Calculated properties

At the DFT-r2SCAN level, zirconium diboride [P6/mmm, No. 191] (AlB₂ prototype, [21̄1̄0] tensile loading, all other stresses zero) shows a tensile modulus at low strain of 541 GPa.